First-principles data

| compound | space group | case | functional | remark | formation energy ΔE_f with the Fermi level at the center of the bandgap [eV] |
|---|---|---|---|---|---|
| KHfS₂F | #11 | S-site Cl (ClS), site 2e at 0.66 0.25 0.37, in the growth that favours it most | r2SCAN with HSE06 band edges | - | -0.50 |
| Ag₁₀Si₃S₁₁ | #2 | Si-site P (PSi), site 2i at 0.48 0.21 0.46, in the growth that favours it most | r2SCAN with HSE06 band edges | further charges may be stable | 0.55 |
| silver orthoborate | #167 | B-site Be (BeB), in equilibrium with the phases into which the crystal would decompose | r2SCAN with HSE06 band edges | further charges may be stable | 1.13 |
| InGa₂As₃ | #9 | Ga-site Si (SiGa), site 4a at 0.0 0.42 -0.0, in the growth that favours it most | r2SCAN+rVV10 with HSE06 band edges | - | 0.17 |
| rutile tin dioxide | - | O-site S (SO), in the growth that favours it most | r2SCAN with HSE06 band edges | further charges may be stable | 2.43 |
| SnB4O7 | Pmn21 | F on O's site, site 2a at 0 0.77 0.34, in the growth that favours it most | r2SCAN with HSE06 band edges | - | 1.57 |
| AgCd₂GaSe₄ | #121 | Se-site F (FSe), in the growth that favours it most | r2SCAN+rVV10 with HSE06 band edges | - | 1.37 |
| WMoS₄ | #38 | Mo-site Re (ReMo), in the growth that favours it most | r2SCAN+rVV10 with HSE06 band edges | - | 0.71 |